HSE06 predicts that near-interfacial V_O defect with one S atom added, a-ZrO2 on a-Al2O3 (0.1 Å into the amorphous Al2O3 from interface 1) (remark: one site in one model; includes a wider rearrangement of the stack; a lower structure may be missing; not checked against measurements) has an E_bind of S (isolated-atom reference, positive = stable against loss of the atom), same charge +2 with and without the atom of 1.30 eV and an energy released on binding a free S atom, with the Fermi level at mid-gap of amorphous ZrO2 of 1.93 eV. HISS gives a Si dangling bond with three O neighbors and an added S atom near the polar 4H-SiC/SiO2 interface (4.6 Å into the amorphous SiO2 from interface 1, the Si face, (0001), of 4H-SiC against SiO2) (remark: one site in one model; the site was built around H, so may be tight; a lower structure may be missing; not checked against measurements) an E_bind of S (isolated-atom reference, positive = stable against loss of the atom), same charge 0 with and without the atom of 3.64 eV, an E_bind of S (isolated-atom reference, positive = stable against loss of the atom), same charge -1 with and without the atom of 4.99 eV, a binding energy of S relative to the gas-phase atom (Fermi energy at the valence-band maximum of 4H-SiC, positive if favourable) of 1.23 eV, an energy gain on capture of a neutral S atom from vacuum (Fermi level at the centre of the 4H-SiC gap, positive if exothermic) of 3.07 eV and a S removal energy referenced to the free atom at EF = Ev + Eg of 4H-SiC (positive if bound) of 4.99 eV. HISS gives near-interfacial V_O defect with one S atom added, a-SiO2 on a-InGaZnO4 (0.3 Å into the amorphous SiO2 from interface 1) (remark: one site in one model; a nearby site is lower; a lower state of another sort isn't counted; the passivant doesn't stay bonded at the defect; includes a wider rearrangement of the stack; an unsure charge correction; its depth differs with its charge; not checked against measurements) a sulfur binding energy (positive when bound, relative to the free atom) for EF at the top of the valence band of amorphous InGaZnO4 of 6.28 eV.